crystal	system	functional	remark	log10 of the forward rate constant in s⁻¹ at 200 °C	log10 of the forward rate constant in s⁻¹ at 300 °C	log10 of the forward rate constant in s⁻¹ at 400 °C
reaction RhF6* → RhF5* + F* on Si-terminated MnP-type RhSi(011) (axes b < a < c) precovered with 3.8 N(CH3)2 per nm²	1.58 nm² cell	harmonic transition-state theory on rev-vdW-DF2	this method missed its lab check on clean surfaces' barriers; the layer rearranges into a higher form than its reference, and a lower one may exist; may be too fast, as any rise to the separated fragments isn't counted	10.2	10.7	11.0